hexagonal NbSi$_{2}$; rSCAN; electronic DOS in a window of about ±0.2 eV centered on the Fermi energy 0.353 states/eV per atom
Ga4AlBAs6 (P3m1), +1% biaxial strain in the (11-20) plane; HSE06; calculated smallest direct gap 0.642 eV; strain energy 2.259 meV per atom; average of the two in-plane principal stresses (tension taken as positive) 1.697 GPa
β-quartz SiO$_{2}$, uniaxial strain ε = -1.2% along [0001]; HSE06; mean ε$_{trans}$ 0.491 %
Ru$_{3}$Ni$_{2}$Cu (P3m1); PBEsol; enthalpy of formation 0.14 eV atom⁻¹
CoPtPd2 (Pmm2); WC; electronic DOS in a window of about ±0.2 eV centered on the Fermi energy 1.024 states/eV per atom; average Fermi velocity 3.409 10⁵ m/s; DOS spin polarization near E$_{F}$ -46.02 %; maximum local spin moment 2.043 Bohr magnetons
Co$_{4}$NiCu$_{3}$ (R$\bar{3}$m); PBEsol; volume per atom 10.8 A^3/atom
ordered MgS$_{0.4}$Se$_{0.2}$Te$_{0.4}$ (Cm); HSE06; calculated band gap 2.72 eV
SbF$_{3}$ (P6$_{3}$/mmc); TASK (remark: doubtful); electron band mass 6.59 m₀